{"formula": "interstitial H near the interface of nitrided SiO2 on 4H-SiC(11-20)", "case": "0.2 Å into the 4H-SiC from interface 1, bonded to 1 N at charge +1, bonded to 1 Si at charge -1", "xc": "r²SCAN", "remark": "one site in one model; a metastable level in HSE06; the same calculation in HSE06 missed its lab check", "E(0/-1) − EV in terms of the 4H-SiC valence band edge [eV]": 0.84}